Simulation summary

At the PBEsol level, silicon replacing germanium in ZrCuGe (I4/mmm) (site fraction 1/10) shows an energy of substitution of -0.21 eV. At the HISS level, a (100)-oriented slab of Mn₃Ga₂Al₂ (roughly 8 angstroms thick, using the ordered phase's crystallographic axes) shows a total magnetic moment per atom of 1.50 μ_B/atom. At the LDA level, the (010) surface of Y₂Ni₂Sn (Immm) (film 11.1 angstroms in thickness) shows an electronic density of states near the Fermi level (within about 0.2 eV) of 0.743 states/eV per atom. According to PBEsol, a neutral vacancy on the aluminum sublattice (next to 3 As and 1 Sb) in Ga₂AlAs₂Sb (Pm) (24-site supercell) has a calculated ε(lowest unoccupied) − ε(highest occupied) of 0.000 eV.